Calculations on C14H12O4S in Cc with r2SCAN + SOC yield a hole-band spin splitting of 0.00 meV and a spin splitting of the conduction band of 0.00 meV.

With r2SCAN + SOC, we obtain for Sr2InO3Br in P4/nmm a hole-band spin splitting of 0.00 meV, a valence-band spin-splitting coefficient α of 0.00 eV Å, a spin splitting of the conduction band of 0.00 meV and a spin-splitting coefficient α for conduction electrons of 0.00 eV Å.

With r2SCAN + SOC, we obtain for BaMgS2 in P2_1/c a hole-band spin splitting of 0.00 meV, a valence-band spin-splitting coefficient α of 0.00 eV Å, a spin splitting of the conduction band of 0.00 meV and a spin-splitting coefficient α for conduction electrons of 0.00 eV Å.

Calculations on Na3PaS4 in Cmmm with r2SCAN + SOC yield a hole-band spin splitting of 0.00 meV, a valence-band spin-splitting coefficient α of 0.00 eV Å, a spin splitting of the conduction band of 0.00 meV and a spin-splitting coefficient α for conduction electrons of 0.00 eV Å.

Calculations on Ba4OSe2S in Imma with r2SCAN + SOC yield a hole-band spin splitting of 0.00 meV, a valence-band spin-splitting coefficient α of 0.00 eV Å, a spin splitting of the conduction band of 0.00 meV and a spin-splitting coefficient α for conduction electrons of 0.00 eV Å.

Calculations on MgSbO2Cl in P2_1/m with r2SCAN + SOC yield a hole-band spin splitting of 0.00 meV, a valence-band spin-splitting coefficient α of 0.00 eV Å, a spin splitting of the conduction band of 0.00 meV and a spin-splitting coefficient α for conduction electrons of 0.00 eV Å.

With r2SCAN + SOC, we obtain for Na2MgZrSe4 in P2/m a hole-band spin splitting of 0.00 meV, a valence-band spin-splitting coefficient α of 0.00 eV Å, a spin splitting of the conduction band of 0.00 meV and a spin-splitting coefficient α for conduction electrons of 0.00 eV Å.

Calculations on YAsO3 in R-3 with r2SCAN + SOC yield a hole-band spin splitting of 0.00 meV, a valence-band spin-splitting coefficient α of 0.00 eV Å, a spin splitting of the conduction band of 0.00 meV and a spin-splitting coefficient α for conduction electrons of 0.00 eV Å.

With r2SCAN + SOC, we obtain for TaSbO4 in Pna21 a hole-band spin splitting of 5 meV and a spin splitting of the conduction band of 80 meV.

With r2SCAN + SOC, we obtain for C20H12Ag2O4 in C2/c a hole-band spin splitting of 0.00 meV, a valence-band spin-splitting coefficient α of 0.00 eV Å, a spin splitting of the conduction band of 0.00 meV and a spin-splitting coefficient α for conduction electrons of 0.00 eV Å.

With r2SCAN + SOC, we obtain for lithium carbide in Immm a hole-band spin splitting of 0.00 meV, a valence-band spin-splitting coefficient α of 0.00 eV Å, a spin splitting of the conduction band of 0.00 meV and a spin-splitting coefficient α for conduction electrons of 0.00 eV Å.

Calculations on Al2Te5 in C2/m with r2SCAN + SOC yield a hole-band spin splitting of 0.00 meV, a valence-band spin-splitting coefficient α of 0.00 eV Å, a spin splitting of the conduction band of 0.00 meV and a spin-splitting coefficient α for conduction electrons of 0.00 eV Å.

Calculations on SrHBr3 in Pna2_1 with r2SCAN + SOC yield a hole-band spin splitting of 7 meV, a valence-band spin-splitting coefficient α of 0.11 eV Å and a spin splitting of the conduction band of 0.00 meV.

Calculations on wolframite-type indium tantalate with r2SCAN + SOC yield a hole-band spin splitting of 0.00 meV, a valence-band spin-splitting coefficient α of 0.00 eV Å, a spin splitting of the conduction band of 0.00 meV and a spin-splitting coefficient α for conduction electrons of 0.00 eV Å.

With r2SCAN + SOC, we obtain for ZnIr2Te4 in Fd-3m a hole-band spin splitting of 0.00 meV, a valence-band spin-splitting coefficient α of 0.00 eV Å, a spin splitting of the conduction band of 0.00 meV and a spin-splitting coefficient α for conduction electrons of 0.00 eV Å.

With r2SCAN + SOC, we obtain for C18H19NO in P-1 a hole-band spin splitting of 0.00 meV, a valence-band spin-splitting coefficient α of 0.00 eV Å, a spin splitting of the conduction band of 0.00 meV and a spin-splitting coefficient α for conduction electrons of 0.00 eV Å.

With r2SCAN + SOC, we obtain for BiGeF7 in P2_1 a hole-band spin splitting of 0.00 meV, a valence-band spin-splitting coefficient α of 0.07 eV Å and a spin splitting of the conduction band of 320 meV.

Calculations on KHgScF6 in P-31c with r2SCAN + SOC yield a hole-band spin splitting of 0.00 meV, a valence-band spin-splitting coefficient α of 0.00 eV Å, a spin splitting of the conduction band of 0.00 meV and a spin-splitting coefficient α for conduction electrons of 0.00 eV Å.

Calculations on Fr2(NO2)(NO3) in Ima2 with r2SCAN + SOC yield a hole-band spin splitting of 1 meV and a spin splitting of the conduction band of 1 meV.

With r2SCAN + SOC, we obtain for SrBi6V4O20 in P-1 a hole-band spin splitting of 0.00 meV, a valence-band spin-splitting coefficient α of 0.00 eV Å, a spin splitting of the conduction band of 0.00 meV and a spin-splitting coefficient α for conduction electrons of 0.00 eV Å.

With r2SCAN + SOC, we obtain for NaMgBO3 in C2/c a hole-band spin splitting of 0.00 meV, a valence-band spin-splitting coefficient α of 0.00 eV Å, a spin splitting of the conduction band of 0.00 meV and a spin-splitting coefficient α for conduction electrons of 0.00 eV Å.

With r2SCAN + SOC, we obtain for Hf15SiO32 in P1 a hole-band spin splitting of 4 meV, a spin splitting of the conduction band of 10 meV and a spin-splitting coefficient α for conduction electrons of 0.07 eV Å.

With r2SCAN + SOC, we obtain for Cs3NaHg2F8 in P-3m1 a hole-band spin splitting of 0.00 meV, a valence-band spin-splitting coefficient α of 0.00 eV Å, a spin splitting of the conduction band of 0.00 meV and a spin-splitting coefficient α for conduction electrons of 0.00 eV Å.

With r2SCAN + SOC, we obtain for RbNF6 in R-3 a hole-band spin splitting of 0.00 meV, a valence-band spin-splitting coefficient α of 0.00 eV Å, a spin splitting of the conduction band of 0.00 meV and a spin-splitting coefficient α for conduction electrons of 0.00 eV Å.

Calculations on LiBeAs in P4/nmm with r2SCAN + SOC yield a hole-band spin splitting of 0.00 meV, a valence-band spin-splitting coefficient α of 0.00 eV Å, a spin splitting of the conduction band of 0.00 meV and a spin-splitting coefficient α for conduction electrons of 0.00 eV Å.

With r2SCAN + SOC, we obtain for C4H5O3F3 in C2 a hole-band spin splitting of 0.00 meV and a spin splitting of the conduction band of 0.00 meV.

Calculations on Cd5OS4 in I-4m2 with r2SCAN + SOC yield a hole-band spin splitting of 0.00 meV and a spin splitting of the conduction band of 0.00 meV.

With r2SCAN + SOC, we obtain for C13H8Cl2N6O2 in P-1 a hole-band spin splitting of 0.00 meV, a valence-band spin-splitting coefficient α of 0.00 eV Å, a spin splitting of the conduction band of 0.00 meV and a spin-splitting coefficient α for conduction electrons of 0.00 eV Å.

Calculations on C12H17NO7 in C2 with r2SCAN + SOC yield a hole-band spin splitting of 0.00 meV and a spin splitting of the conduction band of 0.00 meV.

Calculations on C19H12N2O2 in C222_1 with r2SCAN + SOC yield a hole-band spin splitting of 0.00 meV and a spin splitting of the conduction band of 0.00 meV.

Calculations on Bi2BrF5 in Immm with r2SCAN + SOC yield a hole-band spin splitting of 0.00 meV, a valence-band spin-splitting coefficient α of 0.00 eV Å, a spin splitting of the conduction band of 0.00 meV and a spin-splitting coefficient α for conduction electrons of 0.00 eV Å.

With r2SCAN + SOC, we obtain for C15H13N3O5 in P-1 a hole-band spin splitting of 0.00 meV, a valence-band spin-splitting coefficient α of 0.00 eV Å, a spin splitting of the conduction band of 0.00 meV and a spin-splitting coefficient α for conduction electrons of 0.00 eV Å.